Computed values

gaseous ReMe, name: methylrhenium; r2SCAN-D4//ωB97X-D3(BJ) (remark: not checked against measurements); adiabatic IP 6.82 eV; VEA 0.47 eV; adiabatic electron affinity 0.55 eV; vertical detachment energy (VDE) of the anion 0.74 eV
a-Si$_2$N$_2$O with NH$_2$, OH and NH surface densities of 1.7, 3.4 and 3.4 nm⁻², reaction O-[C3H9Si]* + MoCl5 → O-MoCl4* + [C3H9Si]Cl at a full inhibitor layer of (dimethylamino)trimethylsilane (bound by SiMe3(NMe2) + H* → SiC3H9* + C2H7N; 2.5 per nm²), less one molecule per cell,, 1.18 nm² of surface per supercell; HSE06-D3(BJ)//r2SCAN+rVV10 (remark: not checked against measurements; its edge-sharing tetrahedra may be unusually reactive; its electronic state is in doubt; one patch of a glass that a learned potential made; the slab has a lower form); E$_{TS}$ − E$_{IS}$, with the adsorbed state as initial state (IS) 2.16 eV
hexagonal GaPtZr (space group No. 189), r2SCAN-optimized geometry; HSE06 + Boltzmann transport with a constant relaxation time (remark: the same calculation in r2SCAN missed its lab check on Hall coefficients for a constant mean free path; so anisotropic that a polycrystal's value can lie far from the mean; numerically unsure, as it hardly conducts in one direction); weak-field ordinary Hall coefficient at 295 K with the magnetic field along the a axis 2.76 ×10⁻¹⁰ m³/C; ordinary part of the weak-field Hall coefficient at 295 K for H//c (R$_H$ < 0 if electron-like) -32.0 ×10⁻¹⁰ m³/C; low-field ordinary Hall constant at 295 K, averaged over field directions (positive if hole-like) -8.81 ×10⁻¹⁰ m³/C
the second transition state in the aqueous cleavage of the Si-Ge bond of Si(GeH3)(OH)2-GeH3 (a cluster model of SiGe) by NH2O⁻, 3 further explicit waters, etchant at 1 mol/L, associative path; at this point: Si-Ge breaks; ωB97M-V/SMD//B3LYP-D4; Wiberg bond index of the Si–Ge bond to the leaving group 0.32; IAO net charge q(Si) of the central atom 1.43 e; partial charge on the leaving germanium from intrinsic atomic orbital analysis -0.29 e
an O vacancy with 2 N in place of 2 O beside it near the interface of amorphous Al2O3 on amorphous InGaZnO4, 0.2 Å into the amorphous InGaZnO4 from interface 1; HISS (remark: one site in one model; shallow levels aren't counted; includes a wider rearrangement of the stack); thermodynamically stable charge state with E$_F$ at the valence band maximum of amorphous InGaZnO$_4$ 4 e; q(E$_F$ = E$_{CBM}$), a-InGaZnO$_4$ 0.00 e
hexagonal B$_2$Co$_3$Zr (space group No. 191), r2SCAN-optimized geometry; r2SCAN + SOC + Boltzmann transport with a constant mean free path (remark: not checked against measurements; the lattice has imaginary phonons at 295 K in one or more functionals); three-axis average of the transverse orbital MR at a field-mean free path product of 100 T nm 1.6 %; three-axis average of the transverse orbital MR at a field-mean free path product of 1000 T nm 41 %; orbital LMR at B × MFP = 100 T nm (mean of three axes) 0.93 %; orbital LMR at B × MFP = 1000 T nm (mean of three axes) 18 %
Cl interstitial in amorphous In-Ga-O (In:Ga = 1:2), relative to ½Cl$_2$ with E$_F$ at the conduction band minimum, for a site whose q = -1 configuration is chloride, Cl bridging two Ga atoms at 2.27 and 2.61 Å; DFT-HSE06 (remark: a learned potential made the glass; not checked against measurements; one site in one model); charged-state formation energy (q = -1) -0.50 eV
Ru(0001) surface with a 1/4 ML p(2×2) oxygen adlayer in hcp hollow sites, C atom (bonded to 2 H and 2 C; one of 2 alike) of intact adsorbed BuOH, coverage = 0.99/nm2; r2SCAN ΔSCF on r2SCAN+rVV10 geometries (remark: its lab check passed, but had no case like this; the hole is probably overscreened in this small cell); E$_B$(C 1s) (E$_F$ = 0, calibrated to one experimental line) 284.60 eV
ferroelectric Pca2_1 Hf$_{0.5}$Zr$_{0.5}$O$_2$(111) film sandwiched between Ru(0001) electrodes under short-circuit conditions, thickness: 6 cation planes, alloy: ordered, electrodes: hcp Ru strained to the film, model: abrupt single-domain, P reference: cubic fluorite, top interface: +1/4 O per outermost cation, P direction: bottom to top; HSE06 band edges on the r2SCAN+rVV10 line-up (remark: this method missed its lab check); φ$_{Bn}$ at the interface where P points from the electrode into the film 2.26 eV; n-type SBH (polarization into the interface) 2.39 eV; p-type SBH (polarization away from the interface) 3.50 eV; hole barrier height for polarization directed toward the interface 3.36 eV
gas-phase reaction SiH3(NSi2H6) → SiH2 + disilazane, NSi2H6: disilylamido; CCSD(T)//PBE0-D3(BJ) (remark: not checked against measurements); enthalpy of reaction at 298 K 283.8 kJ/mol
pair of neutral Mn and Sr atoms in vacuum, lowest electronic state found, unrestricted calculation; scalar-relativistic ωB97M-V (remark: unlike r2SCAN's); net unpaired electron count at an internuclear distance of 0.35 Å 1; net unpaired electron count at an internuclear distance of 1.5 Å 3; net unpaired electron count at an internuclear distance of 2.4 Å 5
aqueous [Cu(NO3)(H2O)5]⁺, octahedral, doublet, ligand bound by 1 O; ligand, in any protonation state: nitrate; ωB97M-V/SMD//B3LYP-D4 with no outer waters; E(HOMO) -10.658 eV; LUMO level (possibly a diffuse orbital) -1.080 eV; implicit-solvent free energy of solvation -400.5 kJ/mol; dipole moment in the center-of-mass frame 19.65 D
alpha-quartz SiO$_2$(0001) bearing 9.7 geminal silanol groups per square nanometer, C atom (bonded to 3 H and Al; one of 3 alike) of intact adsorbed AlMe3, coverage = 0.70/nm2; PBEsol ΔSCF on r2SCAN+rVV10 geometries (remark: not checked against measurements); ΔBE(C 1s) vs. C bonded to 3 H and Al in AlMe3(g) -1.19 eV
beta-Si3N4 (space group P63/m), Mg on Si's site next to interstitial H, charge 0, spin 1/2, about Cs symmetry, nucleus: Mg with 4 N at 1.92 to 2.07 Å and 1 H at 2.12 Å, part of the defect, 1.94 Å from the atom with the most spin; PBEsol on HSE06 geometries; e²qQ/h for ²⁵Mg 16.2 MHz; Voronoi spin population of the atom -0.001 electrons
gas-phase AlCl₂⁺ production via e⁻ + AlCl₂(NH₃) → AlCl₂⁺ + NH₃ + 2e⁻; r2SCAN-D4//ωB97X-D3(BJ) (remark: not checked against measurements); thermochemical threshold at 0 K 9.16 eV
gas-phase abstraction reaction of InF$_3$ with CH$_3$ to give InF$_2$ and CH$_3$F; r2SCAN-D4//ωB97X-D3(BJ) (remark: the same calculation in ωB97M-V missed its lab check on activation energies); doublet TS enthalpy relative to isolated reactants (T = 298 K) 36.6 kJ/mol
C (space group Fd-3m), interstitial F, charge +1, no free-carrier scattering, 1e20 defects/cm³; PBEsol (partly with r2SCAN force constants) + T-matrix and Boltzmann transport (remark: the same calculation in r2SCAN missed its lab check on dopants that give free carriers; from a small supercell, whose images affect the defect strongly; rough, as an atom is too loosely held to be harmonic); lattice thermal conductivity (T = 300 K, boundary mean free path Λ$_b$ = 20 nm) 67.7 W/(m K); lattice thermal conductivity (T = 300 K, boundary mean free path Λ$_b$ = 100 nm) 202 W/(m K); lattice thermal conductivity (T = 300 K, boundary mean free path Λ$_b$ = 1000 nm) 469 W/(m K)
CNH* → CN* + H* on Si-terminated TiSi(210) (b < c < a); r2SCAN+rVV10//rev-vdW-DF2 (remark: the same calculation in rev-vdW-DF2 missed its lab check); E$_a$ from the adsorbed reactant 1.07 eV
hexagonal CSn$_3$Zr$_5$ (space group No. 193), r2SCAN-optimized geometry; r2SCAN + SOC; a-axis ρ₀λ figure of merit in the constant-mean-free-path approximation 32.0 ×10⁻¹⁶ Ω m²; ρ₀λ product along c (constant mean free path approximation) 13.3 ×10⁻¹⁶ Ω m²; ρ$_{0λ}$ from the directionally averaged conductivity in the constant-mean-free-path approximation 21.8 ×10⁻¹⁶ Ω m²
gaseous AlH3(NHMe2), name: (dimethylamine)trihydridoaluminium; binary-encounter-Bethe (BEB) theory on Hartree-Fock orbitals with an ωB97M-V threshold (remark: not checked against measurements); electron-impact ionization rate constant (Maxwellian EEDF, T$_e$ = 2 eV) 4.3e-16 m³/s; electron-impact ionization rate constant (Maxwellian EEDF, T$_e$ = 3 eV) 3.2e-15 m³/s; electron-impact ionization rate constant (Maxwellian EEDF, T$_e$ = 5 eV) 1.9e-14 m³/s; electron-impact ionization rate constant (Maxwellian EEDF, T$_e$ = 10 eV) 9.2e-14 m³/s
CH$_2$CH$_2$CH$_2$C adsorbed on the Ir (111) facet; RPBE//rev-vdW-DF2 (remark: the same calculation in rev-vdW-DF2 missed its lab check); ΔE$_{form}$ (ref. CH$_4$(g) and H$_2$(g)) 3.72 eV
HfI$_4$ + Si(NH$_2$)$_4$ → Hf(NH$_2$)I$_3$ + SiI(NH$_2$)$_3$ transition state (gas phase), singlet path; second reactant: a molecular model of an amino group; surface modeled: silicon nitride; ωB97X-D3(BJ) (remark: another of the model's groups binds in the highest saddle, which may lie too low); Mayer bond order of the longer additional I-H bond between the two reactants 0.17; Hirshfeld charge of the first reactant fragment -0.38 e
Sr-doped monoclinic HfO$_2$ (P21/c) with Sr on 9.38% of cation sites and charge-compensating vacancies on 4.69% of O sites, 0 GPa, Hf$_{29}$Sr$_3$O$_{61}$ quasirandom supercell, single configuration; r2SCAN+rVV10; ε$_r$^S (static, mean) 17.3; minimum principal static dielectric constant (clamped, constant strain) 14.9; intermediate principal component of the static permittivity tensor (clamped) 17.8; largest principal static dielectric constant at fixed strain 19.1
Ag(001)/P4mm-PbTiO$_3$(001)/Ag(001) junction in short circuit, 17 cation planes thick, ending in TiO2, fcc Ag strained to fit the film, abrupt single-domain model, planes counted from the interface that the polarization points away from; r2SCAN+rVV10 (remark: not checked against measurements; the electrode is strained by up to 5.0%); avg. cation Bader charge, cation plane no. 7 2.31 e; avg. cation Bader charge, cation plane no. 8 1.43 e; avg. cation Bader charge, cation plane no. 9 2.31 e; avg. cation Bader charge, cation plane no. 10 1.43 e; avg. cation Bader charge, cation plane no. 11 2.31 e; avg. cation Bader charge, cation plane no. 12 1.43 e
monoclinic Ga$_2$O$_3$, tin dopant on a gallium site neighboring a carbon dopant on an oxygen site, charge -1, at a 4-fold site of O and a 6-fold site of Ga, C1 symmetry, local vibrational mode: the only one, mainly a stretch of Ga-C; RPBE at r2SCAN's lattice (remark: its lab check passed, but had no case like this); harmonic vibrational frequency 917 1/cm
2×1 reconstruction of the clean Si(001) surface, reaction Ge2H6(g) → GeH3* + GeH3* (dissociative adsorption; the two halves go to facing atoms of two dimer rows) at whichever two nearby dimer atoms give the lowest path (bare Si and bare Si), slab model with a 2.36 nm² lateral cell; r2SCAN+rVV10 (remark: not checked against measurements; a state with two lone dangling bonds may have a lower, spin-polarized form); E(product) − E(separated reactants) -2.27 eV
gaseous SiH(NEt2), name: (diethylamido)hydridosilicon; ωB97X-D3(BJ); energy of zero-point vibrations 4.042 eV
CH$_3$CHCH$_2$ on the Si-terminated (111) surface of CoSi$_2$; rev-vdW-DF2; minimum adsorbate–surface C–Co distance 2.10 Å; minimum adsorbate–surface C–Si distance 2.12 Å; longest C-H bond length in the adsorbate 1.11 Å; max. C-C bond length (adsorbate) 1.52 Å
orthorhombic B$_2$LuRu (space group No. 62), relaxed using the r2SCAN functional, b the shortest axis and c the longest; HSE06 + Boltzmann transport with a constant mean free path (remark: the same calculation in r2SCAN missed its lab check); apparent carrier concentration from the magnitude of the mean Hall coefficient at 295 K 1.12 ×10²² cm⁻³; Hall mobility μ$_H$ at 295 K per nanometer of mean free path 2.19 cm² V⁻¹ s⁻¹
otherwise hydrogen-covered silicon (001)-(2×1) surface, reaction GeH3* + H* → GeH2* + H2(g) (elimination from an adsorbed fragment; the group's H leaves with the other site's H) at neighbouring atoms of two dimers in one row (Ge-GeH3 and Ge-H), slab model with a 2.36 nm² lateral cell; HSE06-D3(BJ)//r2SCAN+rVV10 with a CCSD(T) cluster correction (remark: not checked against measurements); reaction energy with products at infinite separation 0.98 eV; ΔE$_{rxn}$ (adsorbed products, before desorption) 0.95 eV; desorption energy of the gaseous product 0.03 eV
regular As-As bond with added 2 H near the interface of Al2O3 on As-terminated In0.5Ga0.5As(001), distance from interface 1 1.2 Å, within In$_{0.5}$Ga$_{0.5}$As, upper (001) face ending in As and adjoining Al$_2$O$_3$; DFT-HSE06 (remark: one site in one model; includes a wider rearrangement of the stack; not checked against measurements); passivation reaction energy E$_r$ (products minus reactants) using H$_2$ molecules as the reference, with the Fermi level halfway between the In$_{0.5}$Ga$_{0.5}$As band edges 0.02 eV
wurtzite ZnO (space group P63mc), Mg on Zn's site next to interstitial H, charge +1, Cs symmetry, local vibrational mode: the 2nd highest of 7 found about its light atoms, a bend or wag of H across its bond to O; DFT-r2SCAN; proportion of the vibrational mode's kinetic energy localised on the hydrogen of the defect 0.74; fraction of the mode's kinetic energy on one O atom 0.97 Å from the defect H atom 0.13; tilt of the defect H atom's oscillation direction away from the c-axis 73 degrees